Computed values

reaction MoCp(CO)2(NO)* → Mo(CO)2(NO)* + (Cp)* on Mo(110) precovered with 11.4 O per nm², 1.75 nm² of surface per periodic cell / optB88-vdW//rev-vdW-DF2 (remark: the same calculation in rev-vdW-DF2 missed its lab check on clean surfaces' barriers; the layer has a lower arrangement that the search missed; the layer rearranges into a higher form than its reference, and a lower one may exist) / E_TS − E(gas-phase reactant): 0.24 eV